| crystal | symmetry | system | functional | remark | result |
|---|---|---|---|---|---|
| Mo3 N4 Ti5 | No. 25 | Nb at the Mo position (site 1 of 3), 1 in 6 | r²SCAN | - | DOS near E_F (about ±0.4 eV) 0.625 states/eV per atom |
| NbSi4C5 | I-4m2 | neutral Si-on-Nb antisite, 50-atom cell | SCAN+rVV10 | doubtful: the cells may differ in a second way, such as a distortion that only some of them made, so their differences needn't come from the stated change | DOS near E_F (about ±0.4 eV) 0.135 states/eV per atom |
| In1 Sb2 Zr1 | No. 38 | Y at the Zr position, 1 in 6 | MS-PBEl | - | DOS near E_F (about ±0.4 eV) 0.388 states/eV per atom |
| Ni1 Ti1 | No. 62 | Nb at the Ti position, 1 in 16 | GGA-PBEsol | - | DOS near E_F (about ±0.4 eV) 0.989 states/eV per atom |
| Hf4NiSi | I422 | Mn substituting for Ni, 1 in 4 | r2SCAN+rVV10 | doubtful: the average over energy may be far from the value at the Fermi level itself, and can even change the other way | DOS near E_F (about ±0.4 eV) 0.968 states/eV per atom |
| Nb1 Ta6 | No. 148 | neutral Nb on the Ta site, 35-atom cell | MS1 | - | DOS near E_F (about ±0.4 eV) 1.354 states/eV per atom |
| Fe1 Mn1 Ni4 Pt2 | No. 25 | Au at the Pt position (next to 4 Mn, 6 Ni and 2 Pt), 1 in 8 | r2SCAN+rVV10 | - | DOS near E_F (about ±0.4 eV) 0.492 states/eV per atom; spin polarization near the Fermi level -38.68 %; net spin magnetization integrated over the cell 42.78 Bohr magnetons; largest atomic spin magnetic moment 3.944 Bohr magnetons |
| Zr4BN2 | P21/m | As substituting for N, 1 in 8 | r2SCAN+D3(BJ)-ATM | - | DOS near E_F (about ±0.4 eV) 0.407 states/eV per atom |
| 2H-TaSe2 | P63/mmc | Cu substituting for Ta, 1 in 8 | HSE06+D3(BJ) | - | DOS near E_F (about ±0.4 eV) 0.338 states/eV per atom |
| Ba1 Ga1 Mg1 | No. 129 | - | DFT-LDA | - | DOS near E_F (about ±0.4 eV) 0.729 states/eV per atom |
| C4 Nb2 Ta1 V1 | No. 123 | W at the Nb position, 1 in 8 | r2SCAN+SOC | doubtful: the cells may differ in a second way, such as a distortion that only some of them made, so their differences needn't come from the stated change | DOS near E_F (about ±0.4 eV) 0.432 states/eV per atom |
| Hf4 Nb1 S10 | No. 12 | - | MS-B86bl | - | DOS near E_F (about ±0.4 eV) 0.265 states/eV per atom |
| Cu3 Sn1 | No. 194 | Au at the Sn position, 1 in 6 | optB86b-vdW | - | DOS near E_F (about ±0.4 eV) 0.291 states/eV per atom |
| Ni2 Rh3 | No. 139 | - | optB88-vdW | - | DOS near E_F (about ±0.4 eV) 1.654 states/eV per atom |
| Al1 Ir7 | No. 225 | neutral Ir on the Al site, 32-atom cell | optPBE-vdW | - | DOS near E_F (about ±0.4 eV) 0.879 states/eV per atom |
| MnCr2GeTe6 | R3 | Pb substituting for Cr (site 1 of 2), 1 in 6 | MGGAC | - | DOS near E_F (about ±0.4 eV) 0.324 states/eV per atom; spin polarization near the Fermi level 46.02 %; net spin magnetization integrated over the cell 24.03 Bohr magnetons; largest atomic spin magnetic moment 3.882 Bohr magnetons |
| La3YSb4 | Cmmm | neutral O interstitial, 32-atom cell | TM | - | DOS near E_F (about ±0.4 eV) 0.180 states/eV per atom |
| L12 FePd3 | No. 221 | Ni at the Fe position, 25% Ni | HSE | - | DOS near E_F (about ±0.4 eV) 0.493 states/eV per atom; spin polarization near the Fermi level -53.30 %; net spin magnetization integrated over the cell 15.75 Bohr magnetons; largest atomic spin magnetic moment 3.827 Bohr magnetons |
| Co1 Fe3 Ni3 Pd1 | No. 25 | - | r²SCAN | - | DOS near E_F (about ±0.4 eV) 0.694 states/eV per atom; spin polarization near the Fermi level -63.31 %; largest atomic spin magnetic moment 3.180 Bohr magnetons |
| Pt4Pd3Al | C2/m | - | r²SCAN | - | DOS near E_F (about ±0.4 eV) 0.910 states/eV per atom |
| Sr2Pt3AuGa4 | C222 | - | BEEF-vdW | - | DOS near E_F (about ±0.4 eV) 0.480 states/eV per atom |
| Ti2RhSi2 | P4/mbm | neutral Rh vacancy, 30-atom cell | HSE | - | DOS near E_F (about ±0.4 eV) 0.375 states/eV per atom |
| V4SnC2Se | P-6m2 | - | r²SCAN | - | DOS near E_F (about ±0.4 eV) 0.711 states/eV per atom |
| Si3 Ti2 | No. 69 | Sb at the Si position (site 1 of 2), 1 in 18 | BEEF-vdW | - | DOS near E_F (about ±0.4 eV) 0.411 states/eV per atom |